Simulation summary

| crystal | space group | theory | result |
|---|---|---|---|
| trigonal RbNaNb2Se4 | P-3m1 | HSE06 hybrid DFT | minimum vertical separation between the two lowest conduction bands near the CBM (HSE06, up to 5 eV) 0.03 eV; limited electron density-of-states effective mass (HSE06) 3.79 m_e |
| rhombohedral ZnGaPS | R3m | HSE06 hybrid DFT | minimum vertical separation between the two lowest conduction bands near the CBM (HSE06, up to 5 eV) 0.23 eV |
| rhombohedral ScInSe2 | R-3m | HSE06 hybrid DFT | minimum vertical separation between the two lowest conduction bands near the CBM (HSE06, up to 5 eV) 0.21 eV; limited electron density-of-states effective mass (HSE06) 1.84 m_e |
| trigonal HgGa2Si6Se2 | P-3m1 | HSE06 hybrid DFT | minimum vertical separation between the two lowest conduction bands near the CBM (HSE06, up to 5 eV) 0.02 eV; limited electron density-of-states effective mass (HSE06) 1.75 m_e |